Computed values

Calculations on alpha-dimagnesium tricarbide (biaxially strained by +2% in the (001) plane, cell otherwise fixed) with LMBJ (remark: doubtful) yield a hole mass (harmonic mean over directions) of 1.422 m_e.
With TASK, we obtain for Ga2Al4P3Sb3 in P-4m2 (-1.2% biaxial strain in the (001) plane) a hole mass (harmonic mean over directions) of 0.244 m_e.